DFT results

r²SCAN+rVV10 gives a single S adatom on clean TiC(100) a distance to the nearest C atom (at the easiest hop's saddle) of 1.86 Å, a height above the clean surface's outermost atom (at the easiest hop's saddle) of 1.47 Å, a Bader charge (at the easiest hop's saddle) of -0.25 e and a magnitude of its Hirshfeld spin moment (at the easiest hop's saddle) of 0.00 μB.
r²SCAN+rVV10 predicts that a single Co adatom on graphene under 3% of biaxial tension has a distance to the nearest C atom (at the easiest hop's saddle) of 2.03 Å, a height above the clean surface's outermost atom (at the easiest hop's saddle) of 1.98 Å, a Bader charge (at the easiest hop's saddle) of 0.30 e and a magnitude of its Hirshfeld spin moment (at the easiest hop's saddle) of 2.76 μB.